ZrNi2Al3 [P6/mmm] by DFT-r2SCAN → states at the Fermi level 0.39 per eV per atom
CaRhIn4 [Cmcm] by DFT-r2SCAN → states at the Fermi level 0.42 per eV per atom
Mo6SbS8 [R-3] by DFT-r2SCAN → states at the Fermi level 0.46 per eV per atom
Hf6CrGa2 [P-62m] by DFT-r2SCAN → states at the Fermi level 0.65 per eV per atom
Sc5Pd9Si7 [P-6] by DFT-r2SCAN → states at the Fermi level 0.29 per eV per atom
TiCo2Zn [Fm-3m] by DFT-r2SCAN → states at the Fermi level 0.44 per eV per atom
Cs2ScTe3 [Cmcm] by r²SCAN+rVV10 → states at the Fermi level 0.092 per eV per atom
Y2Ru3Al [R-3m] by DFT-r2SCAN → states at the Fermi level 0.60 per eV per atom
Au6Al2Ge [C2/m] by DFT-r2SCAN → states at the Fermi level 0.28 per eV per atom
RhPt2Au [R-3m] by DFT-r2SCAN → states at the Fermi level 0.96 per eV per atom
ordered Ba0.5Sr0.5CuSb [P-3m1] by r²SCAN+rVV10 → states at the Fermi level 0.061 per eV per atom
Cu3ZnF7 [R3m] by r²SCAN+U → states at the Fermi level 0.34 per eV per atom
CaCu6In6 [Immm] by DFT-r2SCAN → states at the Fermi level 0.30 per eV per atom
CeNi2Sb2 [P4/nmm] by DFT-r2SCAN → states at the Fermi level 0.49 per eV per atom
Cr3N [C2221] by DFT-r2SCAN → states at the Fermi level 0.41 per eV per atom
Ba3Ag2Al7 [R-3m] by DFT-r2SCAN → states at the Fermi level 0.43 per eV per atom